First-principles data

[r²SCAN+rVV10] lone titanium (Ti) atom on free-standing pristine monolayer 1H-MoS2, lattice stretched 6% in both in-plane directions (remark: not checked against measurements; may not be converged; the highest hop lies on one face, not in the crossing): E_b for penetration through the sheet, from the most stable site = 1.21 eV
[r²SCAN+rVV10] single V atom on free-standing monolayer 1H-MoTe2 with one Te of the top layer substituted by O (remark: not checked against measurements): E_b for penetration through the sheet, from the most stable site = 2.52 eV
[r²SCAN+rVV10] single Sr atom on freestanding pristine monolayer 1H-MoS2 (remark: not checked against measurements; assumes that the spin changes freely): E_b for penetration through the sheet, from the most stable site = 7.88 eV